Simulation summary

We ran HSE06 on Ga on Al's site next to a vacancy of N in wurtzite AlN (P63mc) (charge 0, spin 1/2, about C1 symmetry, nucleus: N with 3 Al at 1.86 to 1.88 Å and 1 Ga at 1.97 Å, 1.97 Å from the atom with the most spin) and found that its isotropic hyperfine parameter A_iso of ¹⁴N is 18.7 MHz, its dipolar hyperfine coupling T of ¹⁴N (A∥ = A_iso + 2T) is 2.35 MHz, its ¹⁴N nuclear quadrupole coupling constant is 1.04 MHz, its EFG asymmetry parameter η is 0.21, its spin-up minus spin-down electron count in the atom's Voronoi cell is 0.049 electrons and its N_s↑ − N_s↓ in the atom's PAW sphere is 0.006 electrons.